crystal; space group; system; functional; remark; surface energy [J/m²]
OsGe32Si31(211); P-43m; -; r2SCAN meta-GGA; -; 1.3
MgRh3(010); Imm2; -; r2SCAN meta-GGA; -; 2.1
Ba3La2O6(01-14); P-3m1; -; r2SCAN meta-GGA; -; 0.6
Al31BSb16P16(101); C2; -; r2SCAN meta-GGA; -; 0.8
MgCl6(011); P-1; -; r2SCAN+rVV10; -; 0.2
Ti2Cr2C3(0001); R-3m; NM calculation; r2SCAN meta-GGA; -; 2.4
PrMg8Zn4(321); I4/mmm; -; r2SCAN meta-GGA; -; 1.0
Hf2Ni3Si; P63/mmc; (10-12) surface, no spin; r2SCAN meta-GGA; -; 2.3
AgMg2GaTe4(101); I-4; -; r2SCAN meta-GGA; -; 0.4
zirconium digermanide (ZrGe2); Cmcm; (021) face; DFT (PBEsol); -; 1.3
tetragonal barium cyanamide(001); -; -; r2SCAN meta-GGA; -; 0.7
HfTa2Si6(011); C222; -; r2SCAN meta-GGA; -; 2.2
PtCd2In; P63/mmc; (20-21) surface; RPBE; -; 0.6
CePdAs(10-13); P63/mmc; -; r2SCAN meta-GGA; -; 1.1
CsTaWO6(121); Imma; -; r2SCAN meta-GGA; may be polar; 1.1
Y5Mo2O12(11-1); C2; -; r2SCAN+U+rVV10; -; 1.4
Ta3Zn3N(111); Fd-3m; -; r2SCAN meta-GGA; -; 2.2
InZr3N2(20-23); P63/mmc; -; r2SCAN meta-GGA; -; 1.7
NbCo2B4(001); Immm; NM calculation; r2SCAN meta-GGA; -; 2.8
Y5Nb2O12; C2/m; (11-1) surface; r2SCAN meta-GGA; -; 1.1
LaHf2N3(10-11); P-3m1; -; r2SCAN meta-GGA; -; 1.6
MgCd2ZnTe4; I-4; (001) surface; r2SCAN+rVV10; -; 0.6
SrRuO3; Pnma; (001) surface; r2SCAN meta-GGA; -; 1.4
Te5O4F22(112); I41/a; -; r2SCAN+rVV10; -; 0.1